First-principles data

TASK on r²SCAN geometries run on InGaZnO4 (space group R3m) with 6.25% W substitution on the Zn sublattice (7.7×10²⁰ cm⁻³), Ga and Zn in different layers, q = 0 dopant with periodic images, r2SCAN lattice of the undoped host, site point group 3m, no SOC (remark: not checked against measurements) finished: centroid of the lowest minority-spin W d-derived conduction-band level above the VBM = 5.05 eV, E_min(W d, minority spin, CB) − E_VBM = 4.98 eV, top of the lowest minority-spin W d level in the conduction band above the valence band edge = 5.11 eV, filling of the lowest minority-spin W d level in the conduction band = 0.0 %, tungsten share of the lowest minority-spin W d band in the conduction band = 68 %
DFT-PBEsol run on perovskite-type CaTiO3 in which bismuth replaces 4 of the calcium atoms and scandium replaces 4 of the titanium atoms in 8 formula units, stress-free SQS, single configuration, sp. gr. Cc, pseudocubic c ≥ b ≥ a (remark: not checked against measurements) finished: unit-cell dimension a = 3.942 angstrom, b-axis lattice constant = 3.942 angstrom, c = 3.961 angstrom, volume per formula unit = 61.53 Å³
DFT-r2SCAN run on reduced-density amorphous InGaZnO4 (ρ = 4.75 g cm⁻³), Ga atom (bonded to 4 O; to 5 O without the defect; 2.18 Å from the defect) at an O vacancy (charge +2; the missing O was bonded to 1 In, 1 Ga and 2 Zn; nearest metals Zn at 1.9 Å, Ga at 2.2 Å, In at 2.6 Å, Zn at 2.7 Å and Zn at 3.0 Å) (remark: such values missed their lab check; a learned potential made the glass; includes a lasting rearrangement of the glass) finished: NQCC C_Q for Ga-71 = 22.0 MHz, electric field gradient asymmetry parameter = 0.47
binary-encounter-Bethe (BEB) theory on G0W0 levels//ωB97X-D3(BJ) run on gaseous BClI, name: chloroiodoboron (remark: this method missed its lab check) finished: maximum total electron-impact ionization cross section = 10.7 Å²